formula & symmetry & functional & result \\
\hline
HfCrAl & Imma & r²SCAN & states at Fermi level with spin-orbit coupling 0.83 per eV per atom; cohesive energy with spin-orbit coupling 4.64 eV/atom \\
orthorhombic Ba2GaTeSe5 & Cmc21 & r²SCAN+rVV10 & electrons per atom (filled shells, Ba 5p) 6.0; band centre from the Fermi level (filled shells, Ba 5p) -13.41 eV; electrons per atom (filled shells, Ga 4s) 1.1; band centre from the Fermi level (filled shells, Ga 4s) -7.60 eV; electrons per atom (filled shells, Ga 4p) 1.8; electrons per atom (filled shells, Te 5s) 1.9 \\
trigonal Cs3RbCr2Br9 & P-3m1 & r²SCAN+U+rVV10 shifted to the HSE06 gap & refractive index at long wavelengths 2.65; electronic permittivity 7.01; refractive index at 589 nm 1.88; birefringence at long wavelengths 1.446; birefringence at 589 nm 0.698; onset of direct absorption at 1 per μm 0.47 eV \\
monoclinic ordered K0.5Na0.5AsO3 & C2/c & r²SCAN shifted to the HSE06 gap & onset of direct absorption at 1 per μm 5.41 eV; calculated onset above band gap 0.44 eV; onset of direct absorption at 10 per μm 6.15 eV; direct absorption at 589 nm 0.00 per μm; efficiency of an ideal solar cell 0.5 μm thick by direct absorption 0.0 % \\
Rb2KAl3F12 & R-3m & r²SCAN & field gradient Vzz (Rb) -3.19 ×10²¹ V/m²; field gradient's asymmetry (Rb) 0.00; quadrupole coupling size (Rb) 10.3 MHz; highest NQR line (Rb) 5.15 MHz; field gradient Vzz (K) 1.95 ×10²¹ V/m²; field gradient's asymmetry (K) 0.00 \\
brownmillerite Ca2Cr2O5 & - & r²SCAN+U & mean Bader basin volume (Ca) 11.6 Å³; mean Bader basin volume (Cr) 8.8 Å³; mean Bader basin volume (O) 13.9 Å³ \\
orthorhombic TaV6Ru5 & Immm & r²SCAN + spin-orbit coupling & magnetic anisotropy constant 0.11 MJ/m³; magnetic anisotropy energy 0.018 meV per magnetic atom; spin magnetisation 0.14 T \\
monoclinic MnIn5I7 & Cm & r²SCAN+U+rVV10 & field gradient Vzz (Mn) 0.68 ×10²¹ V/m²; field gradient's asymmetry (Mn) 0.17; quadrupole coupling size (Mn) 5.42 MHz; highest NQR line (Mn) 1.62 MHz \\
rhombohedral Y3Mn2Co7 & R-3m & r²SCAN & calculated band gap 0.00 eV \\
hexagonal ZrPtP & P-6m2 & r²SCAN & field gradient Vzz (Zr) 1.14 ×10²¹ V/m²; field gradient's asymmetry (Zr) 0.00; quadrupole coupling size (Zr) 4.85 MHz; highest NQR line (Zr) 1.45 MHz; field gradient Vzz (P) -2.60 ×10²¹ V/m²; field gradient's asymmetry (P) 0.00 \\
leningradite (PbCu3V2O8Cl2) & - & HSE & sizes of the largest moments within atomic spheres (Cu) 0.76 μB \\
cubic Ca3Co4Si4 & I-43m & r²SCAN & interband ε2 (3 eV) 12; interband ε2 (5 eV) 8.5 \\